DFT results

Task: estimate the r²SCAN+rVV10 result for Ra$_{4}$TeI$_{5}$ (space group Immm, orthorhombic).
Answer: reflectance (450 nm) 11 %, reflectance (550 nm) 8 %, reflectance (633 nm) 6 % and reflectance (650 nm) 6 %

Task: estimate the r²SCAN+rVV10 result for RbIO$_{2}$Cl$_{2}$ (space group Cmcm, orthorhombic).
Answer: electron mass (along a) 1.0 m_e, electron mass (along c) 3.3 m_e and electron mass (along b) 19 m_e

Task: estimate the r2SCAN result for MoAlSb (space group I4mm, tetragonal).
Answer: states at the Fermi level per eV per atom of its element (Mo 4d) 0.20, states at the Fermi level per eV per atom of its element (Al 3p) 0.036, states at the Fermi level per eV per atom of its element (Sb 5s) 0.001 and states at the Fermi level per eV per atom of its element (Sb 5p) 0.032

Q: What does r2SCAN give for SrRh2Ga9 (space group P6/mmm)?
A: The colour CIELAB (L*) is 83, the colour CIELAB (a*) is 2, the colour CIELAB (b*) is -1 and the colour CIELAB (C*) is 2.